Calculated properties

AlN (wurtzite), Mg content 8.33% and Sn content 8.33% of cation sites, fully relaxed, single Al40Mg4Sn4N48 SQS by hybrid DFT (HSE06) (remark: this method missed its lab check) => theoretical electronic band gap (counting any defect levels) 3.78 eV
amorphous Al2O3 on amorphous InGa3Zn2O8, O atom (bonded to 1 H at 0.99 Å, 1 Al at 1.83 Å and 1 Ga at 1.96 Å; bonded to the added H; at the interface) at an O vacancy with added 2 H (charge +4; 0.7 Å into the amorphous InGa3Zn2O8 from the interface) in a stack by hybrid DFT (HSE06) (remark: one small model of the interface; includes a wider rearrangement of the stack; the passivant doesn't stay bonded at the defect) => ground-state intrinsic atomic orbital charge q_IAO of O -0.76 e
S at the Σ13 (320)[001] STGB in fcc Cu, 0.69 nm² per solute atom by RPBE (remark: only its sign in r2SCAN was checked against measurements) => effect of solute on work of separation, per solute atom, Rice-Wang (positive = cohesion-enhancing, negative = embrittling), without solute rearrangement to other surface sites -1.50 eV
a shorted capacitor of tetragonal (P4mm) BaTiO3 (001) between Cr(001) electrodes, 17 cation planes thick, ending in BaO, bcc Cr strained to fit the film, abrupt single-domain model, polarity named as it started by spin-polarized r2SCAN+rVV10 on geometries relaxed without spin (remark: the same calculation in HSE06 missed its lab check; the film lost most of its polarization as it relaxed; carriers spilled into the film in r2SCAN+rVV10, so barriers and fields reflect a pinned band edge, not the interface; rough, as the potential in the film isn't linear) => electron barrier height for polarization directed away from the interface -0.45 eV, EC − EF at the interface that the polarisation points towards -0.43 eV, φBp at the interface where P points from the electrode into the film 2.60 eV, hole SBH at the interface on the head side of the polarization vector 2.58 eV
otherwise Cl-covered Si(001)-2×1, reaction AsH3(g) → AsH2* + H* (dissociative adsorption) at the two atoms of one dimer (bare Si and bare Si), 2.36 nm² cell by transition-state theory on HSE06-D3(BJ)//r2SCAN+rVV10 (remark: r2SCAN+rVV10 missed its lab check on barriers) => log10(k/s⁻¹) from the adsorbed state at 400 °C 8.8, log10(k/s⁻¹) from the adsorbed state at 600 °C 9.7, log10(k/s⁻¹) from the adsorbed state at 800 °C 10.2, log10(k/s⁻¹) from the adsorbed state at 1000 °C 10.6
an O vacancy near the interface of orthorhombic Hf0.5Zr0.5O2(100) on amorphous SiO2, 0.4 Å into the orthorhombic Hf0.5Zr0.5O2 from interface 2, at a site bonded to 1 Hf + 1 Zr by TASK (remark: one site in one model; shallow levels aren't counted) => thermodynamically stable charge state at EF = E_VBM of orthorhombic Hf0.5Zr0.5O2 2 e, lowest-energy charge state with the Fermi level at the conduction-band minimum of orthorhombic Hf0.5Zr0.5O2 0.00 e
gas-phase reaction WOCl4 + HF → WOFCl3 + HCl by ωB97M-V//PBE0-D3(BJ) (remark: not checked against measurements; the barrier from the reactants' complex may be much higher) => ΔH‡ (298 K), one step, relative to separated reactants 21.4 kJ mol⁻¹, single-step activation free energy from separated reactants at 298 K and 1 bar 64 kJ mol⁻¹, single-step activation free energy from separated reactants at 500 K and 1 bar 93 kJ mol⁻¹, single-step activation free energy from separated reactants at 700 K and 1 bar 122 kJ mol⁻¹
gas-phase dissociative electron attachment e⁻ + SnCl(NMe2) → Sn(NMe2)⁻ + Cl by ωB97M-V//ωB97X-D3(BJ) (remark: not checked against measurements) => minimum energy thermochemically required for the reaction at 0 K 3.51 eV
bare, unpassivated amorphous InGaZnO4, surface Ga atom (bonded to 3 O, and to C of the adsorbate; 1.2 Å below the adsorbate-free surface's top heavy atom) beside reacted CF2 (split into CF (on Ga and O) and F (on Ga and Zn)), surface coverage 0.86 nm⁻² by HSE06 ΔSCF on r2SCAN+rVV10 geometries (remark: its lab check passed, but had no case like this; one small patch, and a learned potential made the glass; other products may be lower) => Ga 2p3/2 relative binding energy (substrate line set to zero) 1.07 eV
gaseous Ni(CO)2(NH3), name: amminedicarbonylnickel by ωB97M-V//ωB97X-D3(BJ) => nickel 3d content of the orbital vacated by vertical electron removal 75 %, carbon 2p content of the orbital vacated by vertical electron removal 9 %, carbon 2s content of the orbital vacated by vertical electron removal 6 %, oxygen 2p content of the orbital vacated by vertical electron removal 5 %, share of the vertical-ionization hole orbital not accounted for by the isolated atoms' occupied shells 5 %, root-mean-square radius of the orbital emptied on vertical ionisation 1.2 angstrom
Ti [P63/mmc], interstitial B atom (B(i)), most stable position, B coordination: 6 Ti by DFT (r2SCAN) => B Bader charge -2.10 e, B Bader volume 15.0 Å³
monoclinic P21/c HfO2 with 3.12% cation-site Sr doping and 1.56% of O sites vacant for charge compensation, film constrained in plane to the (001) net of the polar phase, biaxially strained by +1%, own lowest-energy orientation, alloy modeled by one Hf31SrO63 SQS by DFT (r2SCAN) (remark: not checked against measurements) => εr^S (static, mean) 18.6, out-of-plane static dielectric constant (constant strain, long axis parallel to the film normal, twofold axis perpendicular to it) 15.8, mean optical dielectric constant 4.52, smallest principal component of the clamped static dielectric tensor 15.5, intermediate principal static κ at fixed strain 19.8, largest principal static dielectric constant at fixed strain 20.5